Sr3GeO5 in P4/ncc by r2SCAN+rVV10 → Wulff shape elongation 1, flatness of the minimum-surface-energy crystal shape 1.04, surface area fraction of the dominant form on the equilibrium crystal shape 37 %, average surface energy of the equilibrium crystal shape 1.14 J m-2, 5 nm particle formation energy -2.718 eV/atom, Wulff shape sphericity Ψ 0.95
FeNi2Pd3 in Cmmm by DFT-r2SCAN → density ρ 10.37 g/cc, energy above the lowest-energy combination of other phases 58 meV per atom, energy of cohesion 4.43 eV/atom, N(EF) 0.72 per eV per atom